DFT results

We ran r²SCAN+rVV10//rev-vdW-DF2 on the reaction Al(CH3CH(CH2)CH3)2* + Co(tmeda)Cl2* → Al(CH3CH(CH2)CH3)2Cl* + Co(tmeda)Cl* on Al/Co-terminated CoAl(110) (tmeda: tetramethylethylenediamine) (remark: the same calculation in rev-vdW-DF2 missed its lab check; the energy of spin polarization is rev-vdW-DF2's; close to its periodic image, so may depend on the cell's size; no saddle, as the path falls straight to the products; the slab's lower magnetic state isn't used; the top lies below the separated reactants or products) and found that its energy barrier of the proposed pathway from the isolated adsorbed reactants is -0.47 eV.
We ran RPBE on r²SCAN geometries on Mo substituting for Ru in amorphous Ru80P20 (averaged over sites) (remark: the same calculation in r2SCAN missed its lab check; a learned potential made the glass; sites were chosen for an easy hop of the host's atom) and found that its activation energy of the vacancy hop relative to that of Ru itself (difference in barriers minus vacancy binding) is -0.35 eV.